First-principles data

1. O dangling bond (backed by one Si) with added H near the interface of amorphous SiO2 on monolayer MoS2, 1.1 Å from interface 1 on the amorphous SiO2 side: HSE06+D3(BJ) (remark: one site in one model; a lower structure may be missing; this method missed its lab check) binding energy (positive if bound) relative to interstitial H 5.1 Å into the amorphous SiO2 (Fermi level at mid-gap of monolayer MoS2) 2.98 eV, binding energy (positive if bound) relative to interstitial H 5.1 Å into the amorphous SiO2 (Fermi level at the CBM of monolayer MoS2) 2.52 eV